Q: What does DFT (PBEsol) give for C3 Th4 in #221?
A: The mass per unit volume is 11.09 g/cc, the ΔE vs. competing phases is 75 meV/atom and the N(EF) is 0.72 per eV per atom.

Q: What does DFT (PBEsol) give for Si3 Ti5 in #140?
A: The mass per unit volume is 4.53 g/cc, the ΔE vs. competing phases is 23 meV/atom and the N(EF) is 0.65 per eV per atom.
Experimentally, Si3 Ti5 (P63/mcm) has a density of 4.4 g/cm³.

Q: What does r2SCAN meta-GGA give for B1 C1 V2 in #63?
A: The mass per unit volume is 5.69 g/cc, the ΔE vs. competing phases is 46 meV/atom, the cohesive energy is 6.51 eV/atom and the N(EF) is 0.49 per eV per atom.

Q: What does r2SCAN meta-GGA give for S1 Se8 in #1?
A: The mass per unit volume is 4.21 g/cc, the ΔE vs. competing phases is 13 meV/atom and the cohesive energy is 2.56 eV/atom.

Task: estimate the r2SCAN+rVV10 result for 2H-WTe2.
Answer: mass per unit volume 9.46 g/cc, ΔE vs. competing phases 30 meV/atom and cohesive energy 4.55 eV/atom
In the lab, WTe2 (orthorhombic, Pmn21) shows a density of 9.43 g/cm³ (298 K).

Task: estimate the r2SCAN+rVV10 result for Co5 Ge5 Hf3 Li3 Ta2 in #5.
Answer: mass per unit volume 10.53 g/cc, ΔE vs. competing phases 34 meV/atom and cohesive energy 5.31 eV/atom

Q: What does r2SCAN+rVV10 give for Be1 Se3 Zn2 in #36?
A: The mass per unit volume is 5.09 g/cc, the ΔE vs. competing phases is 10 meV/atom and the cohesive energy is 3.42 eV/atom.

Q: What does r2SCAN meta-GGA give for B3 Be1 Mn1 in #31?
A: The mass per unit volume is 4.26 g/cc, the ΔE vs. competing phases is 100 meV/atom, the cohesive energy is 5.27 eV/atom and the N(EF) is 0.01 per eV per atom.

Task: estimate the r2SCAN+D4 result for F4 N3 Y5 in #166.
Answer: mass per unit volume 5.56 g/cc, ΔE vs. competing phases 50 meV/atom and N(EF) 0.18 per eV per atom

Q: What does r2SCAN meta-GGA give for Hf2 N5 Ti2 in #63?
A: The mass per unit volume is 8.93 g/cc, the ΔE vs. competing phases is 41 meV/atom, the cohesive energy is 6.93 eV/atom and the N(EF) is 0.15 per eV per atom.

Q: What does r2SCAN meta-GGA give for Ga2 Y1 in #191?
A: The mass per unit volume is 6.07 g/cc, the ΔE vs. competing phases is -63 meV/atom, the cohesive energy is 4.04 eV/atom and the N(EF) is 0.36 per eV per atom.

Q: What does r2SCAN meta-GGA give for H3 Li2 Pd1 in #71?
A: The mass per unit volume is 3.74 g/cc, the ΔE vs. competing phases is 16 meV/atom, the cohesive energy is 2.78 eV/atom and the N(EF) is 0.12 per eV per atom.

Q: What does r2SCAN meta-GGA give for ilmenite-type MgGeO3 in R-3?
A: The mass per unit volume is 4.96 g/cc, the ΔE vs. competing phases is 9 meV/atom and the cohesive energy is 5.16 eV/atom.
In the lab, it shows a density of 4.97 g/cm³ (ilmenite).

Q: What does r2SCAN meta-GGA give for Ag1 Cu1 Ge1 Se3 in #9?
A: The mass per unit volume is 5.66 g/cc, the ΔE vs. competing phases is 20 meV/atom and the cohesive energy is 3.30 eV/atom.

Q: What does r2SCAN+rVV10 give for Mg2Zn5Al2O14H14Br4Cl2F4 in P-1?
A: The mass per unit volume is 3.24 g/cc and the cohesive energy is 3.92 eV/atom.

Q: What does r2SCAN+U give for Ni1 O5 Te2 in #2?
A: The mass per unit volume is 5.80 g/cc and the ΔE vs. competing phases is 59 meV/atom.
Experimentally, Ni1 O5 Te2 (Pnma) has a density of 5.71 g/cm³ (single crystal).

Q: What does r2SCAN meta-GGA give for Ga2 N4 Sn1 Zn1 in #121?
A: The mass per unit volume is 6.37 g/cc, the ΔE vs. competing phases is 23 meV/atom and the cohesive energy is 4.04 eV/atom.

Task: estimate the r2SCAN+rVV10 result for H1 Hg1 Nb1 S2 in #187.
Answer: mass per unit volume 6.71 g/cc, ΔE vs. competing phases 21 meV/atom and cohesive energy 3.98 eV/atom

Task: estimate the r2SCAN+U result for Fe1 Mg3 O4 in #221.
Answer: mass per unit volume 4.18 g/cc and ΔE vs. competing phases 19 meV/atom

Q: What does r2SCAN meta-GGA give for Zn6Mn5Ge3N14 in P1?
A: The mass per unit volume is 5.67 g/cc, the ΔE vs. competing phases is 131 meV/atom and the cohesive energy is 3.93 eV/atom.

Q: What does r2SCAN+rVV10 give for Ag3 S4 Ta1 in #31?
A: The mass per unit volume is 5.72 g/cc.

Q: What does r2SCAN meta-GGA give for Ba2NbO4 in I4/mmm?
A: The mass per unit volume is 6.36 g/cc, the ΔE vs. competing phases is 5 meV/atom, the cohesive energy is 6.13 eV/atom and the N(EF) is 0.27 per eV per atom.

Q: What does r2SCAN meta-GGA give for ScWC2 in R-3m?
A: The mass per unit volume is 9.46 g/cc, the ΔE vs. competing phases is -18 meV/atom, the cohesive energy is 7.28 eV/atom and the N(EF) is 0.40 per eV per atom.

Task: estimate the r2SCAN meta-GGA result for InSnO2 in I4mm.
Answer: mass per unit volume 5.31 g/cc, ΔE vs. competing phases 313 meV/atom, cohesive energy 4.00 eV/atom and N(EF) 0.48 per eV per atom

Q: What does r2SCAN meta-GGA give for CaBi5 in P-3m1?
A: The mass per unit volume is 9.69 g/cc, the ΔE vs. competing phases is 171 meV/atom, the cohesive energy is 2.39 eV/atom and the N(EF) is 0.56 per eV per atom.

Q: What does r2SCAN+U give for Nb2 O4 V1 in #58?
A: The mass per unit volume is 6.19 g/cc and the ΔE vs. competing phases is -22 meV/atom.

Q: What does HSE06 hybrid DFT give for Bi3 K8 O24 Ta5 in #160?
A: The mass per unit volume is 7.00 g/cc and the ΔE vs. competing phases is 34 meV/atom.

Q: What does r2SCAN+rVV10 give for In4SbTe3 in Pm-3m?
A: The mass per unit volume is 6.90 g/cc, the ΔE vs. competing phases is 46 meV/atom, the cohesive energy is 2.94 eV/atom and the N(EF) is 0.31 per eV per atom.

Q: What does r2SCAN+rVV10 give for As4 Hg3 O8 in #14?
A: The mass per unit volume is 6.74 g/cc and the ΔE vs. competing phases is 77 meV/atom.

Q: What does r2SCAN+rVV10 give for Be2 Po1 Te1 in #115?
A: The mass per unit volume is 6.23 g/cc, the ΔE vs. competing phases is 5 meV/atom and the cohesive energy is 3.46 eV/atom.

Task: estimate the r2SCAN+D4 result for Ge1 Se1 in #63.
Answer: mass per unit volume 4.74 g/cc, ΔE vs. competing phases 21 meV/atom and N(EF) 0.07 per eV per atom
In the lab, Ge1 Se1 (Pnma) shows a density of 5.6 g/cm³.

Q: What does r2SCAN+rVV10 give for As1 Ru1 Se1 in #7?
A: The mass per unit volume is 8.04 g/cc and the cohesive energy is 4.68 eV/atom.
In the lab, As1 Ru1 Se1 (arsenopyrite type, P21/c) shows a density of 8.11 g/cm³ (298 K, X-ray density).